{"compound": "LaTaN2Se", "space_group": "P4mm", "system": "temperature: 300", "method": "Boltzmann equation in PET-MAD, on a structure that the potential relaxed and DFT didn't", "wave-like tunneling fraction of κ_L at 300 K from the Boltzmann transport equation with a machine learning potential [%]": 3, "Γ_4ph/Γ_total of heat-carrying modes (300 K, BTE, ML potential) [%]": 8, "cutoff MFP giving half of the total lattice thermal conductivity at 300 K by the BTE with a machine-learned force field [nm]": 20.1}
{"compound": "Sc2InGa3O9", "space_group": "P6_3cm, hexagonal", "system": "temperature: 300", "method": "Boltzmann equation in PET-MAD, on a structure that the potential relaxed and DFT didn't", "wave-like tunneling fraction of κ_L at 300 K from the Boltzmann transport equation with a machine learning potential [%]": 6, "Γ_4ph/Γ_total of heat-carrying modes (300 K, BTE, ML potential) [%]": 6, "cutoff MFP giving half of the total lattice thermal conductivity at 300 K by the BTE with a machine-learned force field [nm]": 53.0}
{"compound": "ScSbO4", "space_group": "Cmmm", "system": "temperature: 300", "method": "Boltzmann equation in PET-MAD, on a structure that the potential relaxed and DFT didn't", "wave-like tunneling fraction of κ_L at 300 K from the Boltzmann transport equation with a machine learning potential [%]": 1, "Γ_4ph/Γ_total of heat-carrying modes (300 K, BTE, ML potential) [%]": 4, "cutoff MFP giving half of the total lattice thermal conductivity at 300 K by the BTE with a machine-learned force field [nm]": 57.1}
{"compound": "Ca2CuGa2As3", "space_group": "P-6m2", "system": "temperature: 300", "method": "Boltzmann equation in PET-MAD, on a structure that the potential relaxed and DFT didn't", "wave-like tunneling fraction of κ_L at 300 K from the Boltzmann transport equation with a machine learning potential [%]": 2, "Γ_4ph/Γ_total of heat-carrying modes (300 K, BTE, ML potential) [%]": 6, "cutoff MFP giving half of the total lattice thermal conductivity at 300 K by the BTE with a machine-learned force field [nm]": 22.6}
{"compound": "zirconia", "space_group": "Pca2_1, orthorhombic", "system": "temperature: 300", "method": "Boltzmann equation in PET-OMAD, on a structure that the potential relaxed and DFT didn't", "wave-like tunneling fraction of κ_L at 300 K from the Boltzmann transport equation with a machine learning potential [%]": 6, "Γ_4ph/Γ_total of heat-carrying modes (300 K, BTE, ML potential) [%]": 2, "cutoff MFP giving half of the total lattice thermal conductivity at 300 K by the BTE with a machine-learned force field [nm]": 25.1}
{"compound": "RbYSnF6", "space_group": "P2_1/m, monoclinic", "system": "temperature: 300", "method": "Boltzmann equation in PET-MAD, on a structure that the potential relaxed and DFT didn't", "wave-like tunneling fraction of κ_L at 300 K from the Boltzmann transport equation with a machine learning potential [%]": 32, "Γ_4ph/Γ_total of heat-carrying modes (300 K, BTE, ML potential) [%]": 13, "cutoff MFP giving half of the total lattice thermal conductivity at 300 K by the BTE with a machine-learned force field [nm]": 6.2}
{"compound": "SrSc2S4", "space_group": "P2/m, monoclinic", "system": "temperature: 300", "method": "Boltzmann equation in PET-MAD, on a structure that the potential relaxed and DFT didn't", "wave-like tunneling fraction of κ_L at 300 K from the Boltzmann transport equation with a machine learning potential [%]": 3, "Γ_4ph/Γ_total of heat-carrying modes (300 K, BTE, ML potential) [%]": 4, "cutoff MFP giving half of the total lattice thermal conductivity at 300 K by the BTE with a machine-learned force field [nm]": 19.6}
{"compound": "lithium zinc germanate", "space_group": "Pmn2_1, orthorhombic", "system": "temperature: 300", "method": "Boltzmann equation in PET-MAD, on a structure that the potential relaxed and DFT didn't", "wave-like tunneling fraction of κ_L at 300 K from the Boltzmann transport equation with a machine learning potential [%]": 1, "Γ_4ph/Γ_total of heat-carrying modes (300 K, BTE, ML potential) [%]": 5, "cutoff MFP giving half of the total lattice thermal conductivity at 300 K by the BTE with a machine-learned force field [nm]": 75.6}
{"compound": "RbBaI3", "space_group": "Pnma, orthorhombic", "system": "temperature: 300", "method": "Boltzmann equation in PET-MAD, on a structure that the potential relaxed and DFT didn't", "wave-like tunneling fraction of κ_L at 300 K from the Boltzmann transport equation with a machine learning potential [%]": 30, "Γ_4ph/Γ_total of heat-carrying modes (300 K, BTE, ML potential) [%]": 12, "cutoff MFP giving half of the total lattice thermal conductivity at 300 K by the BTE with a machine-learned force field [nm]": 8.6}
{"compound": "SrHgO2", "space_group": "R-3m, rhombohedral", "system": "temperature: 300", "method": "Boltzmann equation in PET-OMat, on a structure that the potential relaxed and DFT didn't", "wave-like tunneling fraction of κ_L at 300 K from the Boltzmann transport equation with a machine learning potential [%]": 1, "Γ_4ph/Γ_total of heat-carrying modes (300 K, BTE, ML potential) [%]": 9, "cutoff MFP giving half of the total lattice thermal conductivity at 300 K by the BTE with a machine-learned force field [nm]": 62.5}
{"compound": "LaBi2O4I", "space_group": "P4/mmm", "system": "temperature: 300", "method": "Boltzmann equation in PET-MAD, on a structure that the potential relaxed and DFT didn't", "wave-like tunneling fraction of κ_L at 300 K from the Boltzmann transport equation with a machine learning potential [%]": 4, "Γ_4ph/Γ_total of heat-carrying modes (300 K, BTE, ML potential) [%]": 14, "cutoff MFP giving half of the total lattice thermal conductivity at 300 K by the BTE with a machine-learned force field [nm]": 20.8}
{"compound": "La4O5Se", "space_group": "P-3m1, trigonal", "system": "temperature: 300", "method": "Boltzmann equation in PET-MAD, on a structure that the potential relaxed and DFT didn't", "wave-like tunneling fraction of κ_L at 300 K from the Boltzmann transport equation with a machine learning potential [%]": 12, "Γ_4ph/Γ_total of heat-carrying modes (300 K, BTE, ML potential) [%]": 15, "cutoff MFP giving half of the total lattice thermal conductivity at 300 K by the BTE with a machine-learned force field [nm]": 7.3}